Computed values

crystal; symmetry; functional; remark; result
orthorhombic Er₇Ir₂Se₂; Imm2; r²SCAN; -; formation energy -1.21 eV per atom
hexagonal Dy₉S₈F₁₁; P6₃/mmc; r²SCAN+rVV10; 4f levels left out; theoretical Kane energy of the transition across the least direct gap 3.39 eV